Computed values

Task: estimate the DFT (r2SCAN) result for YNiSb [P63mc].
Answer: resistivity–mean free path product along the worst axis 140 ×10⁻¹⁶ Ω m²

Q: What does DFT (r2SCAN) give for orthorhombic AuGeS [Pmn2_1]?
A: The resistivity–mean free path product along the worst axis is 26.8 ×10⁻¹⁶ Ω m².

Task: estimate the r²SCAN+rVV10 result for monoclinic ordered CoTe1.5Se0.5 [C2/m].
Answer: resistivity–mean free path product along the worst axis 35.9 ×10⁻¹⁶ Ω m²

Task: estimate the DFT (r2SCAN) result for hexagonal lanthanum iron cobalt boride LaFeCo3B [P6/mmm].
Answer: resistivity–mean free path product along the worst axis 21.9 ×10⁻¹⁶ Ω m² and transport spin polarisation 43 %